DFT-r2SCAN gives Y<sub>3</sub>CSb (Cmmm) a n(Y 4d) per atom summed over filled states of 2.0, a n(C 2p) per atom summed over filled states of 3.3, an E<sub>F</sub>-referenced center of mass of the occupied C 2p partial DOS of -2.51 eV, a n(Sb 5s) per atom summed over filled states of 1.5, an E<sub>F</sub>-referenced center of mass of the occupied Sb 5s partial DOS of -9.98 eV and a n(Sb 5p) per atom summed over filled states of 3.8.